Computed values

AgLaO<sub>2</sub> (R-3m) was studied in PBEsol, where its static dielectric constant equals 11.9.